Calculations on AgCuMgSiTe4 (space group I-4, #82) with AMSET without the carriers' screening of phonons (r²SCAN's bands fitted to HSE06's, with spin-orbit coupling) yield a p-type carrier mobility at 600 K computed with AMSET of 66 cm²/(V s), a (S²σ)_max for hole doping (AMSET, T = 600 K) of 21.0 μW/(cm K²), a S (AMSET, p = 10¹⁹ cm⁻³, T = 600 K) of 361 μV K⁻¹, a peak p-type ZT at 600 K with an assumed lattice thermal conductivity of 0.77, a μ_h (AMSET, 600 K, second-best axis) of 65 cm²/(V s) and an inverse hole lifetime due to polar phonons in the impurity-free crystal at 600 K of 43.7 per ps.
With PBEsol, with independent particles, we obtain for Y2Zn17 (space group R-3m) (gap: HSE06, wavelength: 248, period: 100, width: 30, height: 150) a film refractive index at 248 nm of 0.82 and a thin-film extinction coefficient (k) at λ = 248 nm of 2.89.
With r²SCAN+rVV10, we obtain for NaInTe2 (space group Ibam, #72) a ρ of 5.27 g/cm3 and a cohesive energy of 2.93 eV per atom.
Calculations on MgGa2Se2S2 (space group R-3m, #166) with r²SCAN+rVV10 yield an electron density-of-states effective mass of 0.18 m₀, a density of states effective mass of holes m_dh of 6.26 m₀, a smallest vertical gap to the next band up among states near the conduction band edge of 0.61 eV, a minimum directional electron effective mass of 0.15 m₀, a m*_e along the heaviest axis of 0.33 m₀ and a splitting between the spin-up and spin-down conduction band minima of 0.00 eV.
Calculations on V3Co (space group Pm-3n) with r²SCAN yield a ρ of 7.15 g/cm3, a formation energy ΔE_cp relative to the most competing phases of -52 meV/atom, a cohesive energy of 4.85 eV per atom and a density of states at the Fermi level of 0.50 per eV per atom.
Calculations on SrTiN2 (space group P4/nmm, #129) with r²SCAN (remark: without LO-TO splitting) yield a highest phonon wavenumber at q = 0 (without LO–TO splitting) of 824 cm⁻¹.
Calculations on Pt5B2 (space group C2/m, #12) with r²SCAN yield a ρ of 17.98 g/cm3, a formation energy ΔE_cp relative to the most competing phases of 151 meV/atom, a cohesive energy of 5.91 eV per atom and a density of states at the Fermi level of 0.33 per eV per atom.
With r²SCAN, we obtain for Pd4Te (space group Fdd2, #43) a shear modulus of 22 GPa and a Young's modulus of 62 GPa.